Calculated properties

With ωB97X-D3(BJ), we obtain for the transition state of the gas-phase protolysis SiH(N(CH3)2)3 + HI → SiHI(N(CH3)2)2 + HN(CH3)2 (singlet path, step 2 of 2) a distance between the H and N atoms that become bonded in the reaction of 1.02 Å and a H-N Mayer bond order (bond formed by the reaction) of 0.90.
With ωB97X-D3(BJ), we obtain for the transition state of the gas-phase silylation Mo(N(CH3)2)4 + SiH2Cl2 → Mo(N(CH3)2)3(SiHCl2) + HN(CH3)2 (singlet path, step 1 of 2) a distance between the H and N atoms that become bonded in the reaction of 1.25 Å and a H-N Mayer bond order (bond formed by the reaction) of 0.37.
With ωB97X-D3(BJ), we obtain for the product complex of the gas-phase protolysis Ir(Me-amd)(CO)2 + HCl → IrCl(CO)2 + HMe-amd (singlet; HMe-amd: N,N'-dimethylacetamidine, Me-amd: N,N'-dimethylacetamidinate) a distance between the H and N atoms that become bonded in the reaction of 1.01 Å and a H-N Mayer bond order (bond formed by the reaction) of 0.93.